Relaxed structures from a DFT study of interstitial N at the perfect screw dislocation in Ge (Fd-3m)

They can include metastable forms and reference structures, such as a clean host or a free molecule. Learned potentials proposed many of the starting structures, and made any amorphous part.

The defect in the dipole's cell (Ge576N), relaxed in r2SCAN:
577
Lattice="21.2816 -19.7002 2.0054 20.7081 19.7002 -2.014 0 0 16.0607" pbc="T T T"
Ge 30.173 10.249 -1.004
Ge 27.839 9.474 -0.772
Ge 13.866 6.906 -0.659
Ge 13.87 9.366 -0.724
Ge 25.526 6.19 -0.563
Ge 16.187 10.209 -0.584
Ge 23.176 10.284 -0.569
Ge 25.487 13.59 -0.61
Ge 18.554 6.138 -0.489
Ge 20.869 6.981 -0.48
Ge 20.858 9.442 -0.525
Ge 16.183 12.671 -0.549
Ge 23.167 12.748 -0.516
Ge 18.499 13.51 -0.474
Ge 18.587 3.679 -0.342
Ge 18.472 15.969 -0.335
Ge 20.778 16.823 -0.314
Ge 20.714 19.28 -0.055
Ge 14.188 -0.474 0.049
Ge 16.446 0.378 -0.031
Ge 40.801 0.403 0.006
Ge 30.091 0.498 0.02
Ge 5.838 0.473 0.085
Ge 25.762 -3.659 0.412
Ge 14.114 -2.939 0.375
Ge 5.714 2.923 0.374
Ge 36.047 3.609 0.395
Ge 33.725 2.738 0.521
Ge 28.078 -2.811 0.559
Ge 8.046 3.674 0.629
Ge 11.825 -6.297 0.747
Ge 11.834 -3.876 0.668
Ge 8.046 6.154 0.733
Ge 30.463 -6.957 0.877
Ge 31.353 6.958 0.875
Ge 30.463 -9.426 0.954
Ge 10.36 9.426 1.01
Ge 31.357 9.422 0.95
Ge 9.471 -6.989 1.083
Ge 10.36 6.957 1.091
Ge 32.769 -6.128 1.228
Ge 29.007 6.232 1.207
Ge 12.694 10.205 1.233
Ge 32.748 -3.634 1.336
Ge 29.022 3.797 1.273
Ge 26.677 10.289 1.282
Ge 26.674 12.758 1.345
Ge 7.064 -2.775 1.437
Ge 12.752 2.799 1.404
Ge 15.051 6.106 1.395
Ge 17.361 9.403 1.439
Ge 24.35 9.47 1.42
Ge 15.008 13.491 1.444
Ge 15.071 3.644 1.549
Ge 22.043 6.167 1.535
Ge 17.37 6.942 1.49
Ge 24.359 7.008 1.455
Ge 19.679 10.243 1.481
Ge 19.668 12.703 1.526
Ge 21.981 13.546 1.515
Ge 4.75 -3.64 1.561
Ge 35.095 -2.928 1.588
N 30.843 0.07 1.604
Ge 26.726 2.908 1.586
Ge 10.754 -0.568 1.676
Ge 19.763 2.858 1.701
Ge 22.07 3.706 1.676
Ge 21.95 16.005 1.661
Ge 34.924 -0.482 1.876
Ge 26.701 0.445 1.932
Ge 17.54 -0.454 2.037
Ge 24.422 -0.39 2
Ge 2.288 0.44 1.986
Ge 12.97 0.37 1.964
Ge 19.841 0.402 1.984
Ge 37.261 0.368 1.987
Ge 6.976 -0.339 2.114
Ge 20.036 -16.841 2.277
Ge 22.342 -15.985 2.297
Ge 22.245 -3.694 2.306
Ge 17.595 -2.912 2.28
Ge 22.321 -13.524 2.435
Ge 19.957 -7 2.442
Ge 15.287 -3.756 2.384
Ge 24.553 -2.842 2.352
Ge 37.244 2.819 2.351
Ge 4.542 3.742 2.387
Ge 17.649 -12.771 2.477
Ge 24.636 -12.682 2.512
Ge 17.646 -10.307 2.53
Ge 24.637 -10.219 2.547
Ge 19.964 -9.462 2.486
Ge 15.3 -6.214 2.525
Ge 22.272 -6.155 2.452
Ge 15.328 -13.618 2.568
Ge 26.964 -6.91 2.624
Ge 10.624 -2.893 2.615
Ge 12.984 -9.502 2.736
Ge 26.954 -9.371 2.688
Ge 12.986 -7.05 2.742
Ge 29.319 -3.617 2.698
Ge 32.544 3.631 2.661
Ge 29.3 -6.098 2.82
Ge 9.2 3.009 2.762
Ge 32.545 6.099 2.804
Ge 9.104 0.599 3.047
Ge 30.175 10.26 3.015
Ge 33.974 -7.038 3.228
Ge 8.299 -6.132 3.162
Ge 30.159 0.593 3.191
Ge 30.199 3.008 3.248
Ge 11.548 6.116 3.168
Ge 8.314 -3.656 3.282
Ge 11.551 3.645 3.314
Ge 27.851 7.005 3.274
Ge 13.865 9.398 3.29
Ge 27.845 9.47 3.263
Ge 31.612 -2.792 3.372
Ge 13.872 6.933 3.359
Ge 16.189 10.216 3.429
Ge 23.171 10.277 3.442
Ge 25.482 13.578 3.392
Ge 18.546 6.131 3.522
Ge 25.527 6.194 3.458
Ge 20.862 6.974 3.531
Ge 20.853 9.436 3.486
Ge 16.18 12.676 3.462
Ge 23.164 12.738 3.494
Ge 18.495 13.517 3.541
Ge 36.273 -3.749 3.591
Ge 3.544 -2.837 3.628
Ge 16.263 2.817 3.616
Ge 25.551 3.734 3.588
Ge 38.583 -2.91 3.694
Ge 23.242 2.892 3.705
Ge 18.575 3.669 3.668
Ge 18.471 15.978 3.68
Ge 20.776 16.827 3.703
Ge 38.523 -0.45 3.931
Ge 27.97 -0.341 3.948
Ge 3.381 -0.391 3.982
Ge 21.011 -0.42 4.018
Ge 16.308 0.37 3.99
Ge 23.298 0.435 3.986
Ge 33.939 0.363 4.043
Ge 40.827 0.401 3.987
Ge 20.698 19.282 3.982
Ge 13.988 -0.49 4.099
Ge 5.638 0.46 4.063
Ge 23.52 -16.806 4.277
Ge 18.851 -16.032 4.317
Ge 18.766 -3.731 4.304
Ge 21.072 -2.877 4.28
Ge 18.79 -6.19 4.442
Ge 25.745 -3.645 4.429
Ge 14.111 -2.939 4.389
Ge 5.712 2.924 4.39
Ge 36.064 3.641 4.428
Ge 18.829 -13.57 4.463
Ge 25.808 -13.5 4.522
Ge 21.146 -12.723 4.453
Ge 21.14 -10.261 4.496
Ge 23.459 -9.418 4.539
Ge 16.475 -7.03 4.52
Ge 23.453 -6.956 4.487
Ge 14.163 -12.791 4.626
Ge 16.478 -9.491 4.554
Ge 25.771 -6.111 4.586
Ge 11.778 -3.69 4.644
Ge 28.057 -2.782 4.558
Ge 31.756 -0.549 4.561
Ge 33.747 2.795 4.574
Ge 28.129 -12.683 4.696
Ge 14.164 -10.335 4.693
Ge 28.132 -10.224 4.71
Ge 11.78 -6.17 4.749
Ge 7.991 3.861 4.684
Ge 8.002 6.281 4.763
Ge 30.472 -6.978 4.891
Ge 31.354 6.945 4.882
Ge 30.46 -9.44 4.966
Ge 10.366 9.43 5.026
Ge 31.354 9.412 4.961
Ge 9.465 -6.972 5.109
Ge 10.356 6.969 5.099
Ge 32.825 -6.284 5.228
Ge 32.822 -3.861 5.287
Ge 29.029 6.165 5.253
Ge 12.698 10.204 5.276
Ge 26.66 10.31 5.292
Ge 7.073 -2.816 5.418
Ge 12.761 2.76 5.45
Ge 29.03 3.695 5.352
Ge 15.048 6.09 5.407
Ge 24.344 9.47 5.435
Ge 26.656 12.769 5.362
Ge 22.034 6.171 5.548
Ge 17.368 6.936 5.505
Ge 24.349 7.009 5.469
Ge 17.361 9.4 5.452
Ge 19.68 10.242 5.494
Ge 19.672 12.704 5.537
Ge 15.018 13.484 5.469
Ge 21.988 13.55 5.526
Ge 4.755 -3.66 5.562
Ge 35.106 -2.935 5.607
Ge 26.707 2.917 5.614
Ge 15.078 3.622 5.567
Ge 9.069 0.552 5.689
Ge 19.754 2.859 5.711
Ge 22.061 3.711 5.687
Ge 21.96 16.012 5.672
Ge 35.198 -0.469 5.934
Ge 26.79 0.463 5.922
Ge 17.537 -0.456 6
Ge 6.855 -0.387 5.977
Ge 24.484 -0.387 6.022
Ge 19.821 0.402 5.969
Ge 37.453 0.376 6.014
Ge 12.849 0.325 6.127
Ge 2.289 0.438 6.05
Ge 20.042 -16.844 6.283
Ge 22.348 -15.994 6.306
Ge 22.246 -3.688 6.327
Ge 17.587 -2.912 6.285
Ge 22.326 -13.534 6.448
Ge 15.282 -3.761 6.402
Ge 24.556 -2.837 6.378
Ge 37.278 2.82 6.362
Ge 4.54 3.741 6.399
Ge 17.656 -12.757 6.496
Ge 24.64 -12.691 6.526
Ge 17.65 -10.296 6.548
Ge 19.968 -9.455 6.505
Ge 19.96 -6.994 6.461
Ge 15.299 -6.22 6.532
Ge 22.275 -6.149 6.47
Ge 15.339 -13.599 6.597
Ge 24.634 -10.232 6.561
Ge 26.953 -6.951 6.632
Ge 9.2 2.876 6.63
Ge 12.977 -9.5 6.72
Ge 26.959 -9.417 6.696
Ge 12.977 -7.039 6.706
Ge 29.278 -3.668 6.688
Ge 32.509 3.628 6.706
Ge 29.279 -6.137 6.827
Ge 10.625 -3.021 6.777
Ge 32.522 6.104 6.83
Ge 30.171 10.252 7.025
Ge 31.774 -0.656 7.09
Ge 10.722 -0.612 7.062
Ge 8.277 -6.128 7.186
Ge 11.528 6.109 7.177
Ge 33.983 -7.043 7.291
Ge 8.274 -3.657 7.33
Ge 31.64 -3.069 7.257
Ge 11.511 3.635 7.298
Ge 27.83 7.043 7.254
Ge 13.874 9.357 7.303
Ge 27.832 9.491 7.258
Ge 30.194 2.868 7.364
Ge 13.868 6.9 7.37
Ge 16.189 10.204 7.446
Ge 25.485 13.594 7.417
Ge 18.552 6.139 7.539
Ge 25.52 6.198 7.469
Ge 20.866 6.983 7.548
Ge 20.855 9.444 7.504
Ge 23.173 10.287 7.458
Ge 16.188 12.666 7.48
Ge 23.165 12.75 7.512
Ge 36.285 -3.758 7.602
Ge 3.565 -2.838 7.633
Ge 16.279 2.827 7.642
Ge 25.532 3.739 7.612
Ge 18.502 13.507 7.557
Ge 38.589 -2.912 7.718
Ge 23.225 2.894 7.717
Ge 18.584 3.68 7.686
Ge 18.479 15.966 7.696
Ge 20.784 16.822 7.717
Ge 33.899 0.318 7.92
Ge 38.556 -0.458 8.001
Ge 3.519 -0.39 8.005
Ge 20.968 -0.42 8.018
Ge 27.847 -0.392 8.033
Ge 16.444 0.379 7.995
Ge 23.263 0.435 7.971
Ge 40.829 0.405 8.029
Ge 20.723 19.278 7.978
Ge 14.187 -0.473 8.077
Ge 5.837 0.472 8.113
Ge 23.515 -16.804 8.301
Ge 18.872 -16.021 8.329
Ge 18.755 -3.726 8.317
Ge 21.06 -2.876 8.294
Ge 30.063 0.549 8.333
Ge 25.75 -3.663 8.443
Ge 14.113 -2.938 8.404
Ge 5.713 2.921 8.403
Ge 36.074 3.622 8.431
Ge 18.841 -13.563 8.476
Ge 25.81 -13.5 8.546
Ge 21.154 -12.72 8.464
Ge 21.144 -10.261 8.51
Ge 16.465 -7.031 8.537
Ge 23.453 -6.959 8.502
Ge 18.78 -6.187 8.457
Ge 14.147 -12.78 8.645
Ge 16.471 -9.492 8.571
Ge 23.461 -9.419 8.552
Ge 25.773 -6.125 8.596
Ge 28.069 -2.82 8.591
Ge 33.76 2.757 8.558
Ge 14.144 -10.311 8.707
Ge 11.834 -3.875 8.698
Ge 8.046 3.672 8.659
Ge 28.123 -12.665 8.762
Ge 28.127 -10.212 8.757
Ge 11.825 -6.296 8.777
Ge 8.045 6.15 8.763
Ge 30.468 -6.976 8.905
Ge 31.35 6.968 8.906
Ge 30.464 -9.441 8.984
Ge 10.361 9.417 9.043
Ge 31.356 9.431 8.98
Ge 9.471 -6.987 9.113
Ge 10.36 6.951 9.122
Ge 28.995 6.277 9.239
Ge 32.797 -6.21 9.261
Ge 28.993 3.853 9.313
Ge 12.702 10.177 9.271
Ge 26.67 10.305 9.311
Ge 32.802 -3.75 9.356
Ge 12.752 2.8 9.435
Ge 15.05 6.107 9.429
Ge 24.347 9.477 9.45
Ge 26.67 12.769 9.375
Ge 7.063 -2.774 9.467
Ge 17.37 6.942 9.522
Ge 24.352 7.016 9.484
Ge 17.362 9.402 9.471
Ge 19.678 10.243 9.513
Ge 15.017 13.478 9.478
Ge 21.981 13.546 9.547
Ge 4.748 -3.638 9.59
Ge 35.12 -2.946 9.619
Ge 26.711 2.919 9.616
Ge 15.07 3.645 9.581
Ge 22.037 6.172 9.565
Ge 19.668 12.703 9.56
Ge 10.754 -0.566 9.705
Ge 19.755 2.859 9.731
Ge 22.06 3.71 9.707
Ge 21.95 16.005 9.695
Ge 35.051 -0.491 9.916
Ge 24.378 -0.395 10.029
Ge 2.294 0.439 10.018
Ge 12.97 0.371 9.995
Ge 19.825 0.403 10.016
Ge 37.349 0.371 10.015
Ge 26.641 0.453 9.953
Ge 17.529 -0.453 10.068
Ge 6.973 -0.339 10.144
Ge 20.044 -16.839 10.305
Ge 22.347 -15.983 10.327
Ge 22.238 -3.696 10.337
Ge 17.592 -2.911 10.311
Ge 15.285 -3.755 10.415
Ge 24.543 -2.842 10.382
Ge 37.264 2.821 10.385
Ge 4.543 3.742 10.418
Ge 22.323 -13.524 10.465
Ge 17.656 -12.766 10.508
Ge 24.636 -12.683 10.542
Ge 19.966 -9.461 10.517
Ge 19.956 -7 10.472
Ge 22.27 -6.155 10.483
Ge 15.336 -13.609 10.601
Ge 17.648 -10.304 10.561
Ge 24.636 -10.222 10.577
Ge 15.299 -6.213 10.555
Ge 10.624 -2.891 10.644
Ge 26.952 -9.379 10.717
Ge 26.959 -6.921 10.652
Ge 29.313 -3.653 10.721
Ge 32.551 3.643 10.689
Ge 12.984 -9.499 10.766
Ge 12.986 -7.047 10.772
Ge 29.296 -6.126 10.846
Ge 9.2 3.009 10.794
Ge 32.544 6.112 10.834
Ge 30.098 0.601 10.943
Ge 30.174 10.268 11.045
Ge 9.102 0.599 11.078
Ge 8.298 -6.127 11.192
Ge 30.198 3.012 11.238
Ge 11.548 6.115 11.202
Ge 33.992 -7.076 11.27
Ge 8.314 -3.653 11.313
Ge 31.644 -2.937 11.35
Ge 11.551 3.644 11.346
Ge 27.837 7.037 11.3
Ge 13.865 9.395 11.335
Ge 27.838 9.492 11.292
Ge 13.873 6.93 11.398
Ge 25.482 13.58 11.426
Ge 25.52 6.205 11.485
Ge 20.853 9.437 11.519
Ge 16.19 10.213 11.464
Ge 23.171 10.278 11.475
Ge 16.181 12.672 11.5
Ge 23.164 12.74 11.527
Ge 36.284 -3.763 11.626
Ge 16.262 2.819 11.649
Ge 25.537 3.745 11.614
Ge 18.545 6.131 11.555
Ge 20.861 6.976 11.563
Ge 18.495 13.516 11.576
Ge 38.59 -2.915 11.727
Ge 3.544 -2.837 11.661
Ge 23.233 2.895 11.733
Ge 18.574 3.67 11.701
Ge 18.468 15.976 11.719
Ge 20.774 16.826 11.739
Ge 27.976 -0.335 11.907
Ge 38.548 -0.457 11.979
Ge 3.38 -0.392 12.018
Ge 20.995 -0.42 12.048
Ge 16.305 0.371 12.024
Ge 23.273 0.439 12.016
Ge 34.015 0.369 12.017
Ge 40.844 0.4 12.026
Ge 20.695 19.281 12.027
Ge 13.986 -0.488 12.131
Ge 5.637 0.46 12.096
Ge 31.81 -0.604 12.186
Ge 23.522 -16.807 12.308
Ge 18.866 -16.028 12.348
Ge 18.764 -3.73 12.335
Ge 21.069 -2.876 12.312
Ge 14.111 -2.938 12.42
Ge 5.712 2.924 12.422
Ge 18.836 -13.566 12.494
Ge 21.151 -12.719 12.483
Ge 21.143 -10.257 12.527
Ge 23.457 -6.95 12.516
Ge 18.79 -6.19 12.473
Ge 25.752 -3.635 12.453
Ge 36.073 3.641 12.456
Ge 25.808 -13.501 12.553
Ge 16.479 -9.489 12.585
Ge 23.462 -9.414 12.569
Ge 16.475 -7.029 12.55
Ge 25.777 -6.105 12.614
Ge 28.07 -2.774 12.575
Ge 33.757 2.795 12.594
Ge 14.166 -12.788 12.656
Ge 28.128 -12.685 12.726
Ge 14.164 -10.332 12.724
Ge 28.13 -10.228 12.741
Ge 11.778 -3.687 12.675
Ge 7.991 3.862 12.715
Ge 11.78 -6.166 12.779
Ge 8.001 6.283 12.795
Ge 30.467 -6.986 12.924
Ge 31.356 6.955 12.911
Ge 30.458 -9.446 12.996
Ge 31.355 9.42 12.988
Ge 9.465 -6.966 13.138
Ge 10.355 6.972 13.132
Ge 10.364 9.435 13.06
Ge 32.825 -6.307 13.252
Ge 32.829 -3.891 13.331
Ge 29.035 3.717 13.345
Ge 29.029 6.18 13.252
Ge 12.692 10.219 13.315
Ge 26.66 10.311 13.329
Ge 7.074 -2.815 13.45
Ge 15.049 6.09 13.443
Ge 26.657 12.769 13.396
Ge 12.762 2.76 13.483
Ge 17.369 6.936 13.539
Ge 24.35 7.009 13.502
Ge 17.362 9.399 13.487
Ge 24.344 9.47 13.468
Ge 19.681 10.242 13.527
Ge 15.011 13.489 13.501
Ge 4.755 -3.659 13.595
Ge 35.104 -2.937 13.627
Ge 26.712 2.927 13.621
Ge 15.078 3.622 13.602
Ge 22.035 6.171 13.58
Ge 19.672 12.704 13.571
Ge 21.989 13.55 13.56
Ge 9.07 0.552 13.72
Ge 19.755 2.859 13.744
Ge 22.062 3.711 13.72
Ge 21.96 16.012 13.706
Ge 26.808 0.477 13.919
Ge 17.538 -0.455 14.034
Ge 35.165 -0.474 13.982
Ge 6.856 -0.387 14.01
Ge 24.498 -0.382 14.022
Ge 19.822 0.402 14.006
Ge 37.43 0.367 14.039
Ge 2.287 0.437 14.089
Ge 12.85 0.325 14.16
Ge 20.047 -16.845 14.318
Ge 22.351 -15.994 14.339
Ge 17.588 -2.911 14.317
Ge 15.282 -3.759 14.433
Ge 22.254 -3.684 14.354
Ge 24.565 -2.831 14.405
Ge 37.272 2.813 14.395
Ge 4.54 3.742 14.431
Ge 22.327 -13.533 14.48
Ge 17.659 -12.756 14.526
Ge 19.97 -9.453 14.535
Ge 19.963 -6.992 14.491
Ge 22.279 -6.146 14.5
Ge 15.342 -13.597 14.627
Ge 24.642 -12.69 14.557
Ge 17.652 -10.294 14.578
Ge 24.634 -10.23 14.591
Ge 15.301 -6.218 14.562
Ge 12.979 -9.495 14.75
Ge 26.959 -9.414 14.725
Ge 12.978 -7.035 14.735
Ge 26.954 -6.948 14.661
Ge 29.273 -3.659 14.707
Ge 31.701 -0.629 14.714
Ge 9.2 2.877 14.661
Ge 32.51 3.642 14.723
Ge 10.626 -3.021 14.808
Ge 29.276 -6.129 14.855
Ge 32.529 6.114 14.854
Ge 10.722 -0.611 15.094
Ge 8.277 -6.127 15.218
Ge 31.619 -2.998 15.229
Ge 11.528 6.111 15.208
Ge 33.968 -7.021 15.338
Ge 30.194 2.877 15.317
Ge 11.511 3.637 15.329
Ge 27.841 7.02 15.285
Ge 8.275 -3.657 15.362
Ge 36.268 -3.753 15.636
Ge 25.547 3.73 15.638
Ge 3.565 -2.839 15.667
Ge 16.282 2.824 15.674
Ge 23.236 2.892 15.744
Ge 38.574 -2.909 15.752
Ge 33.746 0.296 15.903
Ge 38.515 -0.454 16.043
Ge 3.521 -0.39 16.039
Ge 20.991 -0.418 16.047
Ge 27.851 -0.392 16.025
Ge 23.297 0.434 15.997
Ge 23.515 -16.804 16.335
Ge 18.76 -3.723 16.346
Ge 21.068 -2.874 16.323
Ge 18.867 -16.025 16.36
Ge 18.839 -13.566 16.507
Ge 21.152 -12.721 16.494
Ge 21.144 -10.261 16.54
Ge 23.455 -6.958 16.532
Ge 18.783 -6.185 16.487
Ge 25.811 -13.498 16.577
Ge 16.474 -9.488 16.601
Ge 23.461 -9.419 16.583
Ge 16.468 -7.028 16.567
Ge 25.775 -6.122 16.627
Ge 14.15 -12.773 16.673
Ge 14.148 -10.305 16.736
Ge 28.123 -12.66 16.794
Ge 28.128 -10.205 16.787
